Simulation summary

Si7S4 (space group I-42m) was studied in r²SCAN, where its heat of formation equals -0.33 eV per atom. Cs4BiSb3 (space group P-1) was studied in r²SCAN, where its heat of formation equals -0.60 eV per atom. Within r²SCAN, scandium orthoniobate (space group P2₁2₁2) is found to have a heat of formation of -3.31 eV per atom. Within r2SCAN+rVV10, LaInBiSb (space group C2/m) is found to have a heat of formation of -0.77 eV per atom. CaB2O4 (space group C2/c) was studied in r²SCAN, where its heat of formation equals -2.91 eV per atom. Measurements on CaB2O4 (Pbcn) find a formation enthalpy of -2030.9 kJ/mol (single crystal, 298 K). Within r²SCAN, Re₂BeB₃ (space group P3m1) is found to have a heat of formation of -0.26 eV per atom. WSiC₂ (space group P6₃/mmc) was studied in r²SCAN, where its heat of formation equals 0.24 eV per atom. SrCaN (space group R3m) was studied in r²SCAN, where its heat of formation equals -0.77 eV per atom.